Calculated properties

LaCu5Sn (space group Pnma); r2SCAN; volume: 16 Å³/atom
Ca48GaGe7O64 (space group Fm-3m); r2SCAN; magnetic moment: 0.0 μB/atom